Calculated properties

Task: estimate the DFT (r2SCAN) result for monoclinic Co5Ni (space group C2/m, No. 12).
Answer: logarithmic volume derivative of the magnetic moment 0.52 and bulk modulus 205 GPa

Task: estimate the r2SCAN+rVV10 shifted to the HSE06 gap result for monoclinic Tl2PtBr4Cl2 (space group C2/m, No. 12).
Answer: calculated absorption threshold measured from the band-gap energy 0.52 eV, photon energy hν at the 10 per micron onset of direct absorption 3.08 eV, direct absorption coefficient at 589 nm 0.00 per μm and ideal solar cell efficiency η (thickness L = 0.5 μm, direct absorption) 10.2 %

Q: What does DFT (r2SCAN) give for tetragonal ZrNb (space group P4/nmm, No. 129)?
A: The hyperbolic bandwidth is 0.00 eV and the average interband ε₂ between 800 and 2500 nm is 47.

Task: estimate the hybrid DFT (HSE06) result for CsCuInP6O18 (space group P-1).
Answer: calculated smallest direct gap 4.53 eV

Task: estimate the DFT (r2SCAN) result for orthorhombic Pd4Zn (space group Fdd2, No. 43).
Answer: Pd 4d electron count per atom (filled states) 9.4, band center ε_4d − E_F of occupied Pd states -2.44 eV, Zn 3d electron count per atom (filled states) 10 and band center ε_3d − E_F of occupied Zn states -6.85 eV

Q: What does DFT (r2SCAN) give for tetragonal PtCrSnO6 (space group P4_2nm, No. 102)?
A: The magnetic moment per atom is 0.22 μB/atom.

Q: What does DFT (r2SCAN) give for monoclinic V5Al2H2 (space group C2/m, No. 12)?
A: The plasma frequency is 1.95 eV, the root-mean-square Fermi velocity is 1.72 ×10⁵ m/s, the ρ·λ is 24.8 ×10⁻¹⁶ Ω m², the minimum unscreened plasma frequency is 1.24 eV, the largest principal plasma frequency is 2.65 eV and the ρλ product along the best axis is 14.5 ×10⁻¹⁶ Ω m².

Q: What does HSE06 with spin–orbit coupling give for orthorhombic Ag2HgGeO4 (space group Fmm2, No. 42)?
A: The effective mass of holes m_h along the highest-mass direction is 4.4 m0, the valence-band density-of-states effective mass is 4.1 m0 and the effective DOS N_v (T = 300 K) is 2.1e+20 cm⁻³.

Task: estimate the DFT (r2SCAN) result for Sr2PdPt (space group P21/m).
Answer: elastic constant C46 1.1 GPa

Q: What does DFT (r2SCAN) give for tetragonal Cr2CoNi9 (space group P4/mmm, No. 123)?
A: The reflectance at 450 nm is 64 %, the reflectance at 550 nm is 61 %, the reflectance at 633 nm is 64 % and the reflectance at 650 nm is 65 %.

Q: What does DFT (r2SCAN) give for Ba3Zn2Sn7 (space group Cmmm)?
A: The EFG V_zz (Zn) is 0.73 ×10²¹ V/m², the asymmetry parameter of the electric field gradient at Zn is 0.01, the unsigned quadrupole coupling constant (QCC) of Zn is 2.16 MHz and the Zn NQR frequency ν_NQR (highest line) is 0.649 MHz.

Task: estimate the DFT (r2SCAN) result for monoclinic Ti4Au2Zn5 (space group P2/m, No. 10).
Answer: cell volume per atom 16.0 Å^3/atom

Q: What does hybrid DFT (HSE06) give for Na2ThBr6 (space group Pnnm)?
A: The calculated VBM–CBM gap is 5.36 eV.

Task: estimate the r2SCAN+rVV10 result for monoclinic Ba2Ir (space group C2/m, No. 12).
Answer: mean Bader effective charge Q_B of Ba 0.84 e and mean Bader effective charge Q_B of Ir -1.66 e

Task: estimate the DFT (r2SCAN) result for tetragonal Ni4Zn3Sn (space group I4/mmm, No. 139).
Answer: nearest-neighbour Ni–Zn distance 2.47 angstrom and nearest-neighbour Ni–Sn distance 2.59 angstrom

Q: What does DFT (r2SCAN) give for tetragonal LaPt2Ge2 (space group P4/nmm, No. 129)?
A: The reflectance at 450 nm is 43 %, the reflectance at 550 nm is 41 %, the reflectance at 633 nm is 53 % and the reflectance at 650 nm is 54 %.